Computed values

Formula, Space group, Case, Method, Remark, Result
KBrF6, R-3, "(11-20) surface, 3.8 Å film", PBEsol, -, surface energy σ 0.07 J/m2
tetradymite-type Bi2SeTe2, R-3m, -, PBE+D3, -, volume per atom 32.7 A^3/atom
SnSi7, P-43m, -, PBEsol, -, volume per atom 22.0 A^3/atom
TiNb7N8, Pmm2, "neutral N vacancy (site 3 of 4), 32-atom cell", LDA, -, average DOS within approximately ±0.4 eV of the Fermi level 0.331 states/eV per atom
tetradymite-type Sb2SeTe2, -, "sheet, 3 monolayers", PBEsol+D3, -, ionization energy 4.56 eV
trigonal Zn5CdS6, P31m, -, PBE, -, static k value 9.4
RuNi7Si4, C2/m, "(100) surface, 15.2 Å film", PET-OMat-S (machine-learned potential), -, surface energy σ 1.79 J/m2
Nb2TeSSe2, -, sheet, PBE, doubtful: it includes the strain energy of another functional's geometry, enthalpy of mixing from the two-dimensional end members NbSSe and NbTeSe of the same structure type -10.73 meV atom⁻¹
orthorhombic Nb3MoCo2, Fmm2, -, PBEsol, -, average DOS within approximately ±0.2 eV of the Fermi level 0.943 states/eV per atom
cubic ordered Mg2Si0.25Ge0.75, Pm-3m, -, PET-MAD-S 1.6 (machine-learned potential), -, bulk modulus 56 GPa
trigonal ZrTi2N3(10-10) surface, P-3m1, t_film = 10.7 Å, PBE, -, average DOS within approximately ±0.2 eV of the Fermi level 0.495 states/eV per atom
monoclinic Hf2N2O(001) surface, C2/c, t_film = 4.8 Å, SevenNet-l3i5 (machine-learned potential), -, surface energy σ 1.43 J/m2